MgCdSn2O6 (space group R3) by HSE06 hybrid DFT → formation energy per atom -1.76 eV per atom
LaTiOS2 (space group Pnma) by r2SCAN+rVV10 → formation energy per atom -2.63 eV per atom
Ba2SrI6 (space group Immm) by r2SCAN+rVV10 → formation energy per atom -2.00 eV per atom
MgHgSe2 (space group P-4m2) by r2SCAN+rVV10 → formation energy per atom -0.83 eV per atom
GaAl2N3 (space group P3m1) by r2SCAN meta-GGA → formation energy per atom -1.29 eV per atom
Rb2Cr3Se4 (space group Cm) by r2SCAN meta-GGA → formation energy per atom -0.96 eV per atom
PdTe2 (space group P-3m1) by vdW-DF-cx → formation energy per atom -0.34 eV per atom; vs measured: formation enthalpy = -0.2617 eV/atom (298.15 K, solution calorimetry)
YF3 (space group R-3c) by r2SCAN meta-GGA → formation energy per atom -4.38 eV per atom; vs measured: YF3 (Pnma): formation enthalpy = -1718.8 kJ/mol (298 K)
Li2LaAl4 (space group R-3m) by DFT (PBEsol) → formation energy per atom -0.28 eV per atom
Cd2OF2 (space group P-4m2) by r2SCAN+D4 → formation energy per atom -1.88 eV per atom
RbAuCl3 (space group C2/m) by r2SCAN+rVV10 → formation energy per atom -1.26 eV per atom
Ra3Ba (space group Pm-3m) by DFT (PBEsol) → formation energy per atom 0.01 eV per atom